Computed values

## BaCoTaO5 (010) (C2/c), t_film = 9.5 Å
vdW-DF-C09 results
net spin moment: 0.50 μB per atom

## CeCoSb2 (100) (P4/nmm), t_film = 4.3 Å
DFT (r2SCAN) results
net spin moment: 0.01 μB per atom